Calculated properties

r²SCAN+D3(BJ) run on ordered Hf0.6Zr0.4Se2 (C2/m), two-dimensional crystal, 2 layers finished: cleavage energy = 0.38 J/m^2
SevenNet-l3i5+D3(BJ) (machine-learned potential) run on O6Ru2Sr (P-31m), O-site Cl (Cl_O), 1 in 18 (remark: doubtful: the cells may differ in a second way, such as a distortion that only some of them made, so their differences needn't come from the stated change) finished: substitution energy = 0.80 eV
HSE06 run on GeMn (10-10) (P6/mmm), 15.9 Å film finished: net spin moment = 1.51 μB per atom
BEEF-vdW run on Heusler ErInPd2 finished: calculated E_gap = 0.00 eV
GFN1-xTB (tight binding) run on CGeSi2 (Pmn21) finished: electronic DOS in a window of about ±0.4 eV centered on the Fermi energy = 0.079 states/eV per atom, ΔH_mix relative to CSi3 (Pmmn) and CGe3 (Pmmn) = -94.32 meV per atom
r2SCAN run on InLaPdPt (P-6m2) finished: ΔHf = -0.96 eV/atom
HSE06 run on GaZn2 (I4/mmm), Ga-site Ge (Ge_Ga), 1 in 9 (remark: doubtful: the cells may differ in a second way, such as a distortion that only some of them made, so their differences needn't come from the stated change) finished: substitution energy = 0.58 eV
r2SCAN run on Al5Co4Rh (110) (P4/mmm), 8.1 Å film finished: mean distance to the closest neighbouring atom = 2.422 Å, height difference between the highest and lowest nuclei in the film = 6.276 Å, minimum atomic pair distance r_min = 2.368 Å
mBEEF run on GaNb6Ti (Amm2), Ti-site W (W_Ti), 1 in 4 finished: electronic DOS in a window of about ±0.4 eV centered on the Fermi energy = 0.990 states/eV per atom
r2SCAN run on ScPdAuZn (F-43m), (110) surface, 11.3 Å film finished: surface energy per unit area = 1.23 J/m^2
PBEsol run on Pd5Sc4Zr (P4/mmm) finished: bulk elastic modulus = 129 GPa
MACE-MPA-0 (machine-learned potential) run on HfPd2Sr (110) (P4/mmm), 4.8 Å film finished: surface energy per unit area = 0.77 J/m^2
PBEsol run on TaNb2W2Mo, (100) film, about 10 Å thick (on the ordered crystal's own axes), with Co for the outermost Mo finished: net spin moment = 0.07 μB per atom
PBEsol run on AuMg3N (Pm-3m), neutral Au-on-Mg antisite defect (Au_Mg), 40-atom cell, from the pure elements (remark: doubtful) finished: formation energy = 1.37 eV
PBEsol run on Cu2ZnCl4 (I-42m) finished: ε(0) = 6.2
PBEsol run on H6LiNa2Rh (Fm-3m), neutral Li monovacancy (V_Li), 40-atom cell finished: total spin moment per cell = 0.999 μB, largest atomic spin magnetic moment = 0.058 μB